Calculated properties

| Compound | Theory | κ_Eck at 100 °C for the highest-lying TS | κ_Eck at 200 °C for the highest-lying TS | κ_Eck at 300 °C for the highest-lying TS | κ_Eck at 400 °C for the highest-lying TS |
|---|---|---|---|---|---|
| SnCl₄ + CH₃ → SnCl₃ + CH₃Cl (abstraction, gas phase) | ωB97M-V//ωB97X-D3(BJ) | 1.2 | 1.1 | 1.1 | 1.1 |